DFT results

r2SCAN meta-GGA gives ordered Cd0.25Zn0.25Hg0.5S0.25Te0.75 [Amm2, #38] an E_f of -0.40 eV atom⁻¹.
OFR2 predicts that high-pressure orthorhombic iron tetraphosphide has an E_f of -0.40 eV atom⁻¹.
DFT-LDA predicts that Cd2ZnSTe2 [Cm] (remark: doubtful: it includes the strain energy of another functional's geometry) has an E_f of -0.45 eV atom⁻¹.
HSE06 hybrid DFT predicts that YAu3P [P4mm] (remark: doubtful: it includes the strain energy of another functional's geometry) has an E_f of -0.55 eV atom⁻¹.
AM05 gives Ge2NiPd2Ru [P-4m2, #115] (remark: doubtful: it includes the strain energy of another functional's geometry) an E_f of -0.33 eV atom⁻¹.
r2SCAN meta-GGA gives Ga3AlN3As [Pm] an E_f of -0.50 eV atom⁻¹.
r2SCAN meta-GGA predicts that CuGaLaSr [F-43m, #216] has an E_f of -0.26 eV atom⁻¹.
r²SCAN+D4 gives Au2HgS4Si [I-42m, #121] (remark: doubtful: it includes the strain energy of another functional's geometry) an E_f of -0.26 eV atom⁻¹.
r²SCAN+D4 gives TeSeO4 [Ima2] an E_f of -0.94 eV atom⁻¹.
PET-OMat-S (machine-learned potential) gives Ga6InZn [P4/mmm, #123] an E_f of 0.04 eV atom⁻¹.
r2SCAN meta-GGA predicts that AuNi3 [Pm-3m, #221] has an E_f of 0.12 eV atom⁻¹.
AM05 gives ordered Hg0.25Zn0.75S [Cm, #8] an E_f of -0.57 eV atom⁻¹.
DFT (PBEsol) predicts that La2OTe2 [Ibam] has an E_f of -2.28 eV atom⁻¹.
DFT (PBEsol) predicts that SSe4Sr6Te [C2/m, #12] has an E_f of -2.03 eV atom⁻¹.
DFT-LDA gives β-molybdenum diboride [R-3m, #166] (remark: doubtful: it includes the strain energy of another functional's geometry) an E_f of -0.48 eV atom⁻¹. In the lab, MoB2 (phase not stated) shows a formation enthalpy of -23 kcal/mol (298 K).
TM gives C4Ta3W [Amm2, #38] an E_f of 0.10 eV atom⁻¹.
DFT (PBEsol) gives Ge2Hg2Sr [I4/mmm, #139] an E_f of -0.29 eV atom⁻¹.
r²SCAN+D3(BJ) predicts that BrCs2I3Sn [I4mm, #107] (remark: doubtful: it includes the strain energy of another functional's geometry) has an E_f of -1.51 eV atom⁻¹.
optB88-vdW gives TaRhPtMn [I-4m2] (remark: doubtful: it includes the strain energy of another functional's geometry) an E_f of -0.49 eV atom⁻¹.
rSCAN gives IrRhW2 [Cmmm, #65] (remark: doubtful: it includes the strain energy of another functional's geometry) an E_f of -0.22 eV atom⁻¹.
PET-OMat-S (machine-learned potential) gives Hf3Sn2Ta3 [R32, #155] an E_f of -0.09 eV atom⁻¹.
r²SCAN+SOC gives V4AuSnC2 [P-6m2] an E_f of -0.43 eV atom⁻¹.
AM05 predicts that InLiPtZr [F-43m, #216] has an E_f of -0.76 eV atom⁻¹.
r2SCAN meta-GGA predicts that Ge9SiSn2 [P3m1, #156] has an E_f of 0.05 eV atom⁻¹.